First-principles data

Formula & Symmetry & System & Theory & Remark & Result \\
\hline
Cr3V2N5 & R-3m & at 15 GPa & MS2 & doubtful & net magnetization 0.5 μB per atom \\
PdNi3 & Cmmm & -1.2% biaxial strain in the (100) plane & DFT (PBEsol) & - & electronic DOS in a window of about ±0.2 eV centered on the Fermi energy 1.624 states/eV per atom; DOS spin polarization near E_F -78.12 %; largest single-site spin moment (m_max) 0.720 Bohr magnetons; total energy per atom referenced to zero strain 4.220 meV per atom; mean in-plane stress (negative in compression) -4.766 GPa \\